DFT results

## SnSSe [Pmn21]
r2SCAN+D3(BJ) results
enthalpy of formation: -0.52 eV/atom

## YNiP2 [I-4m2]
PBEsol results
enthalpy of formation: -1.14 eV/atom

## La3Zn2Si [Cmmm]
BEEF-vdW results
enthalpy of formation: -0.44 eV/atom

## W4CuAl5 [P4/mmm]
HSE06 results
remark: doubtful: it includes the strain energy of another functional's geometry
enthalpy of formation: 0.18 eV/atom

## MgYScPd2 [I-4m2]
SevenNet-0 (machine-learned potential) results
enthalpy of formation: -0.70 eV/atom

## Na3LaO3 [Pm-3m]
OFR2 results
enthalpy of formation: -2.10 eV/atom

## Cs3ClBr2 [P-3m1]
WC results
enthalpy of formation: -1.94 eV/atom

## AlGe2Sb [I-42d]
SCAN+rVV10 results
remark: doubtful: it includes the strain energy of another functional's geometry
enthalpy of formation: 0.04 eV/atom